Simulation summary

(101)/[010] symmetric tilt GB of β-Sn; r2SCAN (remark: this method missed its lab check; r2SCAN puts another bulk phase lower; may depend on the cell's size; sensitive to the k-points); boundary excess volume V_xs per unit area: -0.05 angstrom